1. CaAgSeCl (R-3m): DSH theoretical widest band gap in the vicinity of the Fermi level 3.413 eV, theoretical E_LUMO − E_HOMO 3.413 eV
2. Al5Ru6Ti(0 1 0) surface (Cmmm), thickness t = 12.7 Å: r²SCAN+SOC (remark: doubtful: it includes the strain energy of another functional's geometry) surface energy γ 2.42 J m-2
3. Hf4CN3 (P-3m1), (10-10) surface, 5.5 Å film: hybrid DFT (HSE06) work function φ 3.62 eV
4. F10Ga2GePb (C2): DFT-LDA (remark: doubtful: it includes the strain energy of another functional's geometry) formation energy referenced to the C2/c phases of PbGaF5 and GeGaF5 9.863 meV atom⁻¹
5. Mo2Ti(11-20) surface (P-3m1), thickness t = 8.8 Å: DFT-LDA (remark: doubtful: it includes the strain energy of another functional's geometry) surface energy γ 2.90 J m-2
6. HfMoNiTi (F-43m), V_Mo^0, vs. pure elements, 32 atoms/cell: SevenNet-0 (machine-learned potential) energy of formation 0.33 eV
7. Fe3GeZr2 (P63/mmc), Si_Ge, substitution level 1/6: mBEEF DOS within ~0.4 eV of E_F 0.506 states/eV per atom, spin polarization around the Fermi energy -9.43 %, net spin magnetisation per cell 25.79 Bohr magnetons, largest on-site spin moment 2.203 Bohr magnetons
8. AlGe2Ni2Ta (I4mm): hybrid DFT (HSE06) theoretical VBM–CBM gap 0.00 eV